Calculated properties

Pd2AgBi (space group No. 51); r2SCAN+rVV10; volume 17.9 Å³/atom
LuSc7In24S48 (space group No. 146); r2SCANh; theoretical energy gap including spin-orbit interaction 2.45 eV; density 4.52 g cm⁻³; ΔE vs. competing phases 40 meV atom⁻¹
Ti5ZnSb2 (space group No. 140); r2SCAN; magnetic moment 0.00 μB per atom
Cr11Si24Te (space group No. 22); r2SCANh; theoretical band gap 0.53 eV
La3ThN4 (space group No. 221); r2SCAN; G 78 GPa; modulus of elasticity 198 GPa
zircon-type LuVO4 (space group No. 141); TASK; theoretical TASK lowest direct band gap minus fundamental band gap 0.00 eV
La3Hg (space group No. 194); PBEsol; magnetic moment 0.00 μB per atom
BaIn (space group No. 63); r2SCAN+rVV10, for its lowest face; surface energy γ 0.49 J/m^2; Φ 2.23 eV